Calculated properties

Within PBE, a sheet of Sc3Sb3SeS2Te6 (remark: doubtful: the cell and its end members may not have kept one structure) is found to have an energy of mixing from ScSbSeTe2 and ScSbSTe2 as such sheets of 0.625 meV/atom.
Within SevenNet-0 (machine-learned potential), an isolated sheet of Sc3Sb3Se2STe6 (remark: doubtful: the cell and its end members may not have kept one structure) is found to have an energy of mixing from ScSbSeTe2 and ScSbSTe2 as such sheets of 0.282 meV/atom.